Simulation summary

r2SCAN+rVV10 gives Cs$_2$Cu$_2$Sb$_2$Se$_5$ (P$\bar{1}$) an electron effective mass of 1.20 m_e.

r2SCAN+rVV10 predicts that Rb$_6$H$_4$Se (Cmcm) has a m*$_h$,a of 0.77 m_e.

r2SCAN meta-GGA predicts that YMg$_2$GeN (P4/mmm) has a bulk modulus B of 96 GPa.

r2SCAN meta-GGA gives Ta$_2$Nb$_2$Pd (Fmmm) a CIE 1976 lightness of 81, a CIELAB a* of 1, a CIELAB yellow-blue coordinate b* of 6 and a C*$_{ab}$ of 6.